First-principles data

Formula & Space group & Theory & Electrons per atom (filled shells, In 5s) & Band centre from the valence band top (filled shells, In 5s) [eV] & Electrons per atom (filled shells, In 5p) & Band centre from the valence band top (filled shells, In 5p) [eV] & Electrons per atom (filled shells, Al 3p) & Band centre from the valence band top (filled shells, Al 3p) [eV] \\
\hline
ordered In$_{1.5}$Al$_{0.5}$F$_{3}$ & Immm, orthorhombic & r2SCAN & 1.7 & -1.51 & 0.5 & -3.54 & 0.5 & -5.48 \\